Simulation summary

| crystal | functional | band gap temperature coefficient near 300 K at fixed lattice (r2SCAN phonons) [meV/K] |
|---|---|---|
| B1 MgO | DFT (r2SCAN) | -0.469 |